First-principles data

When GaPt₂Zn [I4/mmm, no. 139] is calculated with WC, the in-plane ρ_0 × λ (⊥ c) is 16.38 10⁻¹⁶ Ω m² and the (ρλ)_c is 6.810 10⁻¹⁶ Ω m².

We ran GGA-PBEsol on CdMg₂PtSr [I4mm, no. 107] and found that its in-plane ρ_0 × λ (⊥ c) is 13.98 10⁻¹⁶ Ω m², its (ρλ)_c is 13.97 10⁻¹⁶ Ω m², its ν_VRH is 0.324, its longitudinal wave speed c_L in a polycrystal is 3.476 km/s, its S-wave velocity of the polycrystalline material is 1.775 km/s and its elastic Debye temperature θ_D is 205.7 K.

We ran WC on NbZn [P4/mmm, no. 123] and found that its in-plane ρ_0 × λ (⊥ c) is 7.418 10⁻¹⁶ Ω m² and its (ρλ)_c is 21.56 10⁻¹⁶ Ω m².

When As₂Si₂TaW [P4mm, no. 99] is calculated with GGA-PBEsol, the in-plane ρ_0 × λ (⊥ c) is 18.72 10⁻¹⁶ Ω m², the (ρλ)_c is 29.71 10⁻¹⁶ Ω m², the ν_VRH is 0.240, the longitudinal wave speed c_L in a polycrystal is 5.747 km/s, the S-wave velocity of the polycrystalline material is 3.362 km/s and the elastic Debye temperature θ_D is 445.4 K.

When NSnZr₂ [R3m, no. 160] is calculated with r2SCAN meta-GGA, the in-plane ρ_0 × λ (⊥ c) is 10.60 10⁻¹⁶ Ω m².

When Rh₃Zn [P-6m2, no. 187] is calculated with GGA-PBEsol, the in-plane ρ_0 × λ (⊥ c) is 5.454 10⁻¹⁶ Ω m² and the (ρλ)_c is 9.561 10⁻¹⁶ Ω m².

When HfPdSc₂ [P4/mmm, no. 123] (lattice fixed to that of Sc₂HfCu) is calculated with GGA-PBEsol, the in-plane ρ_0 × λ (⊥ c) is 8.417 10⁻¹⁶ Ω m² and the (ρλ)_c is 12.29 10⁻¹⁶ Ω m².

We ran DFT-LDA on TiN (titanium mononitride) ((001) in-plane biaxial strain of +1.5%) and found that its in-plane ρ_0 × λ (⊥ c) is 6.058 10⁻¹⁶ Ω m², its (ρλ)_c is 5.855 10⁻¹⁶ Ω m², its total energy per atom referenced to zero strain is 9.207 meV/atom and its average in-plane stress (σ_xx + σ_yy)/2 (tensile > 0) is 10.67 GPa.

We ran r2SCAN meta-GGA on ZrHf2W [P4/mmm] and found that its in-plane ρ_0 × λ (⊥ c) is 5.395 10⁻¹⁶ Ω m² and its (ρλ)_c is 13.61 10⁻¹⁶ Ω m².

We ran r2SCAN meta-GGA on Pt₂ScZn [P4/mmm, no. 123] and found that its in-plane ρ_0 × λ (⊥ c) is 10.37 10⁻¹⁶ Ω m².

When Ag₂Ba₃Mg [P4/mmm, no. 123] is calculated with GGA-PBEsol, the in-plane ρ_0 × λ (⊥ c) is 17.87 10⁻¹⁶ Ω m², the (ρλ)_c is 16.87 10⁻¹⁶ Ω m², the ν_VRH is 0.264, the longitudinal wave speed c_L in a polycrystal is 2.803 km/s, the S-wave velocity of the polycrystalline material is 1.587 km/s and the elastic Debye temperature θ_D is 161.8 K.

When RuY [P6₃/mmc, no. 194] is calculated with r2SCAN meta-GGA, the in-plane ρ_0 × λ (⊥ c) is 41.58 10⁻¹⁶ Ω m² and the (ρλ)_c is 6.535 10⁻¹⁶ Ω m².